DFT results

compound, space group, case, method, remark, magnetic moment [μ_B/atom]
(110) CoFeB surface, Fmmm, film 5.3 angstroms in thickness, r2SCAN meta-GGA, -, 1.24
(110) Al2IrFe surface, Fm-3m, film 8.3 angstroms in thickness, vdW-DF-cx, -, 0.32
Co, Fm-3m, "(111) surface, 10.2 Å film", DFT (PBE), -, 1.69
(110) Ni2Fe surface, Pmmm, film 8.1 angstroms in thickness, DFT (PBEsol), -, 1.33
ZnMn3N, Pm-3m, -, r2SCAN+rVV10, -, 1.70
TiVCo6N2, Fm-3m, -, DFT-LDA, -, 0.63
(0001) Sn2Cr surface, P6222, film 5.0 angstroms in thickness, DFT (PBEsol), -, 1.29
CrCsAsPTe7, P1, -, DFT (PBE), "doubtful: the run may have ended in a false, metastable or unconverged electronic or spin state", 0.09
HfVS4, P2/m, -, PBE+D3(BJ), -, 0.17
IrCo3, Pm-3m, -, DFT-LDA, -, 0.93
ZnMnK4Te4, I222, -, mBJ, -, 0.50
AlVLi2O4, -, "(100) slab, with a thickness of about 10 Å, orientation given in the ordered crystal's own axes", HSE03, -, 0.25
MoCrAs2I2, -, 2D slab, revPBE, "doubtful: the cells may differ in a second way, such as a distortion that only some of them made, so their differences needn't come from the stated change", 0.45
zinc oxide, -, "(10-10) slab, thickness ≈ 11 Å, Cu substituted for the outermost Zn", DFT (PBE), -, 0.09
Fe4CrB2Si, I4/mcm, -, DFT (PBE), -, 0.77
Ni3Cl5Br, Cm, -, DFT-LDA, -, 0.67
PtCo, -, "(001) slab, t_film ≈ 9 Å, surface ∥ parent {311}_cubic, outermost Pt → Ir", DFT (PBEsol), -, 1.16
TiV2MoO8, P-1, -, r2SCAN+rVV10, -, 0.33
TiCsBr3, P63/mmc, -, optB88-vdW, -, 0.30
VTiTe4, P2/m, "2D slab, 2L", rVV10, -, 0.23
Fe3Ge2, P-6m2, "(11-20) surface, 5.9 Å film", DFT (PBEsol), -, 1.12
1T-VTe2, P-3m1, "sheet, 3 layers", DFT-LDA, -, 0.04
Co2NiPt2CuAl6, Pmm2, -, DFT (PBEsol), -, 0.10
VHfSe4, P2/m, "2D slab, layer count 1", r2SCAN+rVV10, -, 0.20